Q: What does rev-vdW-DF2 give for the reaction cyclo[CH2CH2CH2CH2CH2CH]* → cyclo[CH2CH2CH2CH2CHCH]* + H* on Si-terminated tetragonal MoSi2(112)?
A: The C-H distance in the transition state (breaking bond) is 1.87 Å, the magnitude of the transition state's imaginary frequency (rigid slab) is 558 cm-1, the net Bader charge on the adsorbate in the transition state is -0.70 e and the zero-point correction to the forward barrier is -0.19 eV.

Task: estimate the rev-vdW-DF2 result for the surface reaction CCHCHCHCHCC_ads → CCCHCHCHCC_ads + H_ads on single-crystal Mo(110).
Answer: C-H distance in the transition state (breaking bond) 1.53 Å, magnitude of the transition state's imaginary frequency (rigid slab) 1016 cm-1, net Bader charge on the adsorbate in the transition state -2.71 e and zero-point correction to the forward barrier -0.18 eV

Q: What does rev-vdW-DF2 give for the reaction CH3NC(CH3)NCH2* → CH3NC(CH3)NCH* + H* on Ir(111)?
A: The C-H distance in the transition state (breaking bond) is 1.37 Å, the magnitude of the transition state's imaginary frequency (rigid slab) is 423 cm-1, the net Bader charge on the adsorbate in the transition state is -0.28 e and the zero-point correction to the forward barrier is -0.14 eV.

Task: estimate the rev-vdW-DF2 result for the reaction (Cp)* → cyclo[CCHCHCHCH]* + H* on Ru(10-15).
Answer: C-H distance in the transition state (breaking bond) 1.52 Å, magnitude of the transition state's imaginary frequency (rigid slab) 816 cm-1, net Bader charge on the adsorbate in the transition state -0.64 e and zero-point correction to the forward barrier -0.19 eV

Task: estimate the rev-vdW-DF2 result for the surface reaction HCOO_ads → CO2_ads + H_ads on single-crystal Rh(211).
Answer: C-H distance in the transition state (breaking bond) 1.27 Å, magnitude of the transition state's imaginary frequency (rigid slab) 358 cm-1, net Bader charge on the adsorbate in the transition state -0.63 e and zero-point correction to the forward barrier -0.17 eV

Task: estimate the rev-vdW-DF2 result for the reaction CH3CH2CH2* → CH3CHCH2* + H* on W(110).
Answer: C-H distance in the transition state (breaking bond) 1.52 Å, magnitude of the transition state's imaginary frequency (rigid slab) 960 cm-1, net Bader charge on the adsorbate in the transition state -0.67 e and zero-point correction to the forward barrier -0.13 eV

Q: What does rev-vdW-DF2 give for the CH(a) → C(a) + H(a) step on an Al3Ta(110) slab with Al termination?
A: The C-H distance in the transition state (breaking bond) is 1.86 Å, the magnitude of the transition state's imaginary frequency (rigid slab) is 842 cm-1, the net Bader charge on the adsorbate in the transition state is -2.44 e and the zero-point correction to the forward barrier is -0.16 eV.

Task: estimate the rev-vdW-DF2 result for the elementary step CH2CHCH2O* + O* → CH2CHCHO* + OH* on Cu(111).
Answer: C-H distance in the transition state (breaking bond) 1.30 Å, H-O distance in the transition state (forming bond) 1.33 Å, magnitude of the transition state's imaginary frequency (rigid slab) 1159 cm-1, net Bader charge on the adsorbate in the transition state -1.35 e and zero-point correction to the forward barrier -0.17 eV